O4 Pd1 Sc1 Zn1 (C2/c) | r2SCAN meta-GGA | rms displacement along one axis at 298 K (Zn): 0.078 Å | rms displacement along one axis at 298 K (Pd): 0.062 Å | rms displacement along one axis at 298 K (Sc): 0.073 Å | rms displacement along one axis at 298 K (O): 0.077 Å
rock-salt LiBr (Fm-3m) | r2SCAN meta-GGA | rms displacement along one axis at 298 K (Li): 0.184 Å | rms displacement along one axis at 298 K (Br): 0.126 Å
BaSrSi (Pnma) | r2SCAN meta-GGA | rms displacement along one axis at 298 K (Ba): 0.142 Å | rms displacement along one axis at 298 K (Sr): 0.123 Å | rms displacement along one axis at 298 K (Si): 0.123 Å
Ir1 Se1 Si1 (P2_1/c) | r2SCAN meta-GGA | rms displacement along one axis at 298 K (Ir): 0.052 Å | rms displacement along one axis at 298 K (Si): 0.063 Å | rms displacement along one axis at 298 K (Se): 0.060 Å